Within r2SCAN, Pd3PtHg4 (I4/mmm) is found to have a volume of 17.5 Å³/atom. TaPtGa (Cmcm, no. 63) was studied in r2SCAN, where its shear modulus equals 100 GPa and its Young's modulus equals 262 GPa. The (100) face of Zr3PtAl2N (Fd-3m, no. 227) was studied in PBEsol, where its surface energy equals 2.35 J/m2. NbMnFeCo (F-43m, no. 216) was studied in r2SCAN, where its shear modulus equals 81 GPa and its Young's modulus equals 212 GPa. Within r2SCAN, CoBe2Si3 (I4cm, no. 108) is found to have a net moment of 0.00 μB/atom. Within Boltzmann equation in r²SCAN+U, K15NaNi8O16 (Cm, no. 8) (temperature: 300) is found to have a mean width of the phonons, as a share of their frequency, at 300 K by the Boltzmann equation in r2SCAN+U of 8.66 %. Within r²SCAN+rVV10, the (100) face of Li16Cu3Ag4AuSb8 (P-4m2, no. 115) is found to have a surface energy of 0.67 J/m2. Within r2SCAN, Ni3In2SbO8 (R-3m, no. 166) is found to have a density of 6.49 g/cm³, an energy above competing phases of 99 meV/atom, a cohesive energy of 4.54 eV/atom and a states at Fermi level of 0.16 per eV per atom.